Calculated properties

Compound; Space group; Case; expt.; Functional; Remark; Result
GaS; -; two-dimensional crystal, parallel bilayer, S-on-Ga stacking; -; r2SCAN+D3(BJ); -; conduction band minimum below the vacuum level 3.73 eV
SnHfGeSiO8; I-4, No. 82; periodic 1/1 multilayer; -; MACE-MPA-0 (machine-learned potential); -; atomic volume 10.4 Å3/atom
AlN; -; -; band gap 6.28 eV (hexagonal, 0 K); LDA (VWN); -; calculated electronic band gap 4.20 eV
Sn4SSe3; Pm, No. 6; -; -; r2SCAN meta-GGA; doubtful: it includes the strain energy of another functional's geometry; formation energy from the elements -0.45 eV/atom